Ba2CaSeO6 (Fm-3m, No. 225) by PBE0 => volume 13.7 Å³ per atom
HfV2C (Cmmm, No. 65) by r²SCAN => volume 13.6 Å³ per atom
PbSnS2 (C2/m, No. 12) by GGA-PBEsol => volume 24.7 Å³ per atom
CdZn3Se3Te (R3m) by HSE => volume 26.0 Å³ per atom